Computed values

According to ωB97X-D3(BJ), gaseous TiF4(AsH3) (name: (arsine)tetrafluorotitanium) has a largest F–Ti–F bond angle of 117 degrees.